Simulation summary

According to DFT (r2SCAN), GdAg3 (Pm-3m) has a net magnetization of 0.00 μB/atom.
At the PBE+U level, inverse spinel Mn2FeO4 (No. 74) shows a volume per atom of 11.6 Å3/atom.
At the DFT (r2SCAN) level, ScMg5Au4 (No. 166) (without spin polarization) shows a modulus of elasticity in shear of 31 GPa and a Young's modulus of 82 GPa.
According to RPBE against the same structure, In(OH)3 (No. 161) (compare: structure) has a RPBE energy above the lower-energy polymorph in the attempt's report of 35 meV atom⁻¹.
According to DFT (PBE), TiV12 (I4/m) has a heat of formation of 0.02 eV per atom.
At the DFT (r2SCAN) level, Co3B (No. 62) shows a net magnetization of 1.06 μB/atom. When it is measured, the saturation moment per atom is 0.84 μB (Fe3C type, bulk magnetic measurements).
According to r²SCAN+rVV10, ordered ZrI0.5Br1.5 (No. 156) has a theoretical density of 5.77 g/cm³, an energy above the lowest-energy combination of other phases of 28 meV atom⁻¹ and a cohesive energy per atom of 4.35 eV per atom.
According to DFT (r2SCAN), VCoGa8 (No. 221) has a minimum plasma energy ħω_p over all directions of 4.06 eV, a maximum directional plasma frequency ω_p,max of 4.06 eV, a root-mean-square Fermi speed ⟨v_F²⟩^(1/2) of 7.01 10⁵ m/s, a resistivity–mean free path product of 21.1 10⁻¹⁶ Ω m², a best-axis ρλ product of 21.1 10⁻¹⁶ Ω m² and a worst-axis ρλ product of 21.1 10⁻¹⁶ Ω m².
At the hybrid DFT (HSE06) level, Zn2NBr (Ima2) shows a heat of formation of -0.43 eV per atom.
According to DFT (PBE), Ca2MgN2 (No. 139) has a theoretical density of 2.56 g/cm³, an energy above the lowest-energy combination of other phases of 140 meV atom⁻¹, a cohesive energy per atom of 3.82 eV per atom and a N(E_F) of 0.04 per eV per atom.
According to r²SCAN+rVV10, K2S (No. 194) has a theoretical density of 2.21 g/cm³, an energy above the lowest-energy combination of other phases of 41 meV atom⁻¹ and a cohesive energy per atom of 2.87 eV per atom. As measured, K2S (C1 (antifluorite), Fm-3m) has a density of 1.805 g/cm³. As measured, K2S (Fm-3m) has a cohesive energy of 199.9 kcal/mol (experimental atomization energy per formula unit).
At the DFT (r2SCAN) level, LiBaCa9Al (No. 119) shows a volume per atom of 39.6 Å3/atom.
According to r²SCAN+rVV10, KOsO2F2 (No. 127) has a theoretical density of 5.72 g/cm³, an energy above the lowest-energy combination of other phases of 0 meV atom⁻¹, a cohesive energy per atom of 4.81 eV per atom and a N(E_F) of 0.24 per eV per atom.
According to DFT (r2SCAN), CeFeB2 (No. 62) has a volume per atom of 11.6 Å3/atom.
At the DFT (r2SCAN) level, VWB (No. 62) shows a bulk elastic modulus of 307 GPa.
According to a test of r²SCAN+U's magnetic order (no splitting calculated), Mn2PtO6 (No. 136) has an average altermagnetic spin splitting (HSE06) of 0.000 eV.
At the an optimally tuned hybrid with spin-orbit coupling level, GaOCl (No. 29) shows a theoretical band gap of 6.58 eV.
According to DFT (r2SCAN), Li2CoF4 (No. 1) has a heat of formation of -2.73 eV per atom.
According to r²SCAN+rVV10, UO2(OH)2 (No. 14) has a theoretical band gap of 2.82 eV.
At the DFT (r2SCAN) level, Co4ZnAl3 (No. 229) shows a net magnetization of 0.00 μB/atom.
According to r²SCAN+rVV10, Al3SbSe4 (No. 11) has a theoretical density of 4.13 g/cm³, an energy above the lowest-energy combination of other phases of 30 meV atom⁻¹ and a cohesive energy per atom of 3.92 eV per atom.
According to DFT (PBE), CaP2O3N2 (No. 26) has a heat of formation of -1.77 eV per atom.
According to DFT (r2SCAN), W2FeB2 (No. 127) has a μ_0M (r2SCAN) of 0.00 T.
According to hybrid DFT (HSE06), Cs2RbAuF6 (I4/mmm) has a theoretical smallest direct gap of 3.07 eV.